Simulation summary

* Ga2AlSb3 [I-4m2]: DFT (PBEsol) (remark: without LO-TO splitting) highest zone-center phonon frequency 327 cm-1